We ran r2SCAN on antipolar orthorhombic (Pbca) ZrO2 with Al on 12.5% of the cation sites and compensating vacancies on 3.12% of the O sites (clamped to the polar phase's (001) plane at 0% biaxial strain, in its own lowest orientation, one quasi-random Zr28Al4O62 cell) (remark: not checked against measurements) and found that its shortest edge of the pseudocubic cell is 5.016 Å, its middle edge of the pseudocubic cell is 5.037 Å and its longest edge of the pseudocubic cell is 5.267 Å.
We ran r2SCAN+rVV10 on antipolar orthorhombic (Pbca) HfO2 doped with 6.25 cat.% La, charge-compensated by oxygen vacancies on 1.56% of the O sites (-2% biaxial strain relative to the polar phase's (001) plane, lowest-energy orientation for this phase, one Hf30La2O63 SQS cell) (remark: not checked against measurements) and found that its shortest edge of the pseudocubic cell is 4.943 Å, its middle edge of the pseudocubic cell is 5.158 Å and its longest edge of the pseudocubic cell is 5.261 Å.
When non-polar orthorhombic (Pbcn) Hf0.5Zr0.5O2 with Al on 6.25% of the cation sites and H on 3.12% of the anion sites (stress-free, one quasi-random Hf15Zr15Al2O62H2 cell) is calculated with PBEsol (remark: not checked against measurements), the shortest edge of the pseudocubic cell is 4.933 Å, the middle edge of the pseudocubic cell is 5.162 Å and the longest edge of the pseudocubic cell is 5.643 Å.
We ran r2SCAN+rVV10 on antipolar orthorhombic (Pbca) ZrO2 with In on 6.25% of the cation sites and compensating vacancies on 1.56% of the O sites (clamped to the polar phase's (111) plane at +2% biaxial strain, in its own lowest orientation, one quasi-random Zr30In2O63 cell) (remark: not checked against measurements) and found that its shortest edge of the pseudocubic cell is 5.089 Å, its middle edge of the pseudocubic cell is 5.149 Å and its longest edge of the pseudocubic cell is 5.298 Å.
When tetragonal P42/nmc Hf0.75Zr0.25O2 with Ba substituting 6.25% of the cation sites and charge-compensating vacancies on 3.12% of the O sites (zero external stress, random alloy modelled by one Hf23Zr7Ba2O62 SQS) is calculated with r2SCAN+rVV10 (remark: not checked against measurements; the tetragonal cell is distorted, and is tetragonal only on average), the shortest edge of the pseudocubic cell is 5.106 Å, the middle edge of the pseudocubic cell is 5.125 Å and the longest edge of the pseudocubic cell is 5.199 Å.
When tetragonal (P42/nmc) Hf0.25Zr0.75O2 doped with 3.12 at.% Si (cation basis) (zero external stress, random alloy modelled by one Zr24Hf7SiO64 SQS) is calculated with r2SCAN (remark: not checked against measurements), the shortest edge of the pseudocubic cell is 5.080 Å, the middle edge of the pseudocubic cell is 5.083 Å and the longest edge of the pseudocubic cell is 5.237 Å.
We ran LDA on polar orthorhombic (Pca21) HfO2 with In on 6.25% of the cation sites and compensating vacancies on 1.56% of the O sites (clamped to the polar phase's (001) plane at +2% biaxial strain, in its own lowest orientation, one quasi-random Hf30In2O63 cell) (remark: not checked against measurements) and found that its shortest edge of the pseudocubic cell is 4.924 Å, its middle edge of the pseudocubic cell is 5.087 Å and its longest edge of the pseudocubic cell is 5.287 Å.
We ran LDA on tetragonal (P42/nmc) ZrO2 with Al on 6.25% of the cation sites and H on 3.12% of the anion sites (stress-free, one quasi-random Zr30Al2O62H2 cell) (remark: not checked against measurements) and found that its shortest edge of the pseudocubic cell is 5.010 Å, its middle edge of the pseudocubic cell is 5.012 Å and its longest edge of the pseudocubic cell is 5.105 Å.
When HfO2 with the monoclinic P21/c structure, Lu acceptors on 6.25% of the cation sublattice, O-site vacancies (1.56%) providing charge compensation (+2% biaxial strain relative to the polar phase's (111) plane, lowest-energy orientation for this phase, one Hf30Lu2O63 SQS cell) is calculated with LDA (remark: not checked against measurements), the shortest edge of the pseudocubic cell is 4.901 Å, the middle edge of the pseudocubic cell is 5.058 Å and the longest edge of the pseudocubic cell is 5.268 Å.
We ran LDA on Hf0.75Zr0.25O2 with the monoclinic P21/c structure, Mg acceptors on 6.25% of the cation sublattice, O-site vacancies (3.12%) providing charge compensation (zero external stress, random alloy modelled by one Hf23Zr7Mg2O62 SQS) (remark: not checked against measurements) and found that its shortest edge of the pseudocubic cell is 5.069 Å, its middle edge of the pseudocubic cell is 5.115 Å and its longest edge of the pseudocubic cell is 5.230 Å.
When Hf0.5Zr0.5O2 in the antipolar Pbca structure with a cation-site Ce doping level of 12.5% (-2% biaxial strain relative to the polar phase's (001) plane, lowest-energy orientation for this phase, one Hf14Zr14Ce4O64 SQS cell) is calculated with r2SCAN (remark: not checked against measurements), the shortest edge of the pseudocubic cell is 5.003 Å, the middle edge of the pseudocubic cell is 5.199 Å and the longest edge of the pseudocubic cell is 5.300 Å.
We ran r2SCAN+rVV10 on Sc/Mo co-doped tetragonal ZrO2 (P42/nmc) with 12.5% Sc and 6.25% Mo on the cation sites (zero external stress, random alloy modelled by one Zr26Sc4Mo2O64 SQS) (remark: not checked against measurements) and found that its shortest edge of the pseudocubic cell is 5.071 Å, its middle edge of the pseudocubic cell is 5.089 Å and its longest edge of the pseudocubic cell is 5.184 Å.
When polar orthorhombic (Pca21) ZrO2 with uncompensated vacancies on 1.56% of the O sites (clamped to the polar phase's (111) plane at +2% biaxial strain, in its own lowest orientation, Zr32O63 cell) is calculated with r2SCAN (remark: not checked against measurements), the shortest edge of the pseudocubic cell is 5.116 Å, the middle edge of the pseudocubic cell is 5.122 Å and the longest edge of the pseudocubic cell is 5.330 Å.
We ran LDA on ZrO2 in the monoclinic P21/c phase, Sc substituting on 6.25% of cation sites and H on 3.12% of anion sites (zero external stress, random alloy modelled by one Zr30Sc2O62H2 SQS) (remark: not checked against measurements) and found that its shortest edge of the pseudocubic cell is 5.091 Å, its middle edge of the pseudocubic cell is 5.161 Å and its longest edge of the pseudocubic cell is 5.246 Å.
We ran PBEsol on antipolar orthorhombic (Pbca) ZrO2 with La on 3.12% of the cation sites, Sc on 3.12% of the cation sites and compensating vacancies on 1.56% of the O sites (stress-free, one quasi-random Zr30LaScO63 cell) (remark: not checked against measurements) and found that its shortest edge of the pseudocubic cell is 5.030 Å, its middle edge of the pseudocubic cell is 5.095 Å and its longest edge of the pseudocubic cell is 5.255 Å.
When antipolar orthorhombic (Pbca) HfO2 with Y on 9.38% of the cation sites and P on 9.38% of the cation sites (stress-free, one quasi-random Hf26Y3P3O64 cell) is calculated with r2SCAN (remark: not checked against measurements), the shortest edge of the pseudocubic cell is 5.069 Å, the middle edge of the pseudocubic cell is 5.124 Å and the longest edge of the pseudocubic cell is 5.245 Å.
When antipolar orthorhombic (Pbca) Hf0.5Zr0.5O2 with Sc on 3.12% of the cation sites and H on 1.56% of the anion sites (stress-free, one quasi-random Zr16Hf15ScO63H cell) is calculated with PBEsol (remark: not checked against measurements), the shortest edge of the pseudocubic cell is 5.005 Å, the middle edge of the pseudocubic cell is 5.060 Å and the longest edge of the pseudocubic cell is 5.229 Å.
When antipolar orthorhombic (Pbca) ZrO2 with Gd on 12.5% of the cation sites and compensating vacancies on 3.12% of the O sites (clamped to the polar phase's (111) plane at 0% biaxial strain, in its own lowest orientation, one quasi-random Zr28Gd4O62 cell) is calculated with r2SCAN+rVV10 (remark: not checked against measurements), the shortest edge of the pseudocubic cell is 5.095 Å, the middle edge of the pseudocubic cell is 5.163 Å and the longest edge of the pseudocubic cell is 5.267 Å.
We ran PBEsol on antipolar orthorhombic (Pbca) HfO2 doped with 6.25 cat.% Y, charge-compensated by oxygen vacancies on 1.56% of the O sites (-3% biaxial strain relative to the polar phase's (001) plane, lowest-energy orientation for this phase, one Hf30Y2O63 SQS cell) (remark: not checked against measurements) and found that its shortest edge of the pseudocubic cell is 4.882 Å, its middle edge of the pseudocubic cell is 5.084 Å and its longest edge of the pseudocubic cell is 5.286 Å.
When antipolar orthorhombic (Pbca) HfO2 with S on 6.25% of the anion sites (Hf32O60S4 supercell, cell shape and volume relaxed to zero stress) is calculated with PBEsol (remark: not checked against measurements), the shortest edge of the pseudocubic cell is 5.036 Å, the middle edge of the pseudocubic cell is 5.098 Å and the longest edge of the pseudocubic cell is 5.297 Å.
When ZrO2 (polar orthorhombic Pca2₁) doped with Y on 12.5% of the cation sublattice and charge-balanced by vacancies on 3.12% of O sites (0% biaxial strain relative to the polar phase's (001) plane, lowest-energy orientation for this phase, one Zr28Y4O62 SQS cell) is calculated with r2SCAN+rVV10 (remark: not checked against measurements), the shortest edge of the pseudocubic cell is 5.101 Å, the middle edge of the pseudocubic cell is 5.154 Å and the longest edge of the pseudocubic cell is 5.283 Å.
When antipolar orthorhombic (Pbca) Hf0.5Zr0.5O2 with La on 6.25% of the cation sites, Gd on 6.25% of the cation sites and compensating vacancies on 3.12% of the O sites (stress-free, one quasi-random Hf14Zr14La2Gd2O62 cell) is calculated with r2SCAN+rVV10 (remark: not checked against measurements), the shortest edge of the pseudocubic cell is 5.083 Å, the middle edge of the pseudocubic cell is 5.150 Å and the longest edge of the pseudocubic cell is 5.283 Å.
We ran r2SCAN+rVV10 on antipolar orthorhombic (Pbca) HfO2 doped with 6.25 cat.% Gd, charge-compensated by oxygen vacancies on 1.56% of the O sites (+2% biaxial strain relative to the polar phase's (111) plane, lowest-energy orientation for this phase, one Hf30Gd2O63 SQS cell) (remark: not checked against measurements) and found that its shortest edge of the pseudocubic cell is 5.092 Å, its middle edge of the pseudocubic cell is 5.112 Å and its longest edge of the pseudocubic cell is 5.269 Å.
We ran PBEsol on magnesium and tantalum co-doped o-Hf0.5Zr0.5O2 (Pbcn), dopant contents 6.25% Mg and 12.5% Ta of cation sites (zero external stress, random alloy modelled by one Hf13Zr13Ta4Mg2O64 SQS) (remark: not checked against measurements) and found that its shortest edge of the pseudocubic cell is 4.904 Å, its middle edge of the pseudocubic cell is 5.180 Å and its longest edge of the pseudocubic cell is 5.686 Å.